DFT results

chalcopyrite magnesium silicon arsenide, Lu-for-Mg substitution, 1 in 16; r2SCAN meta-GGA; substitution energy 0.7 eV
chalcopyrite cadmium germanium diarsenide, Sc-for-Cd substitution, 1 in 10; DFT (PBEsol); substitution energy -0.6 eV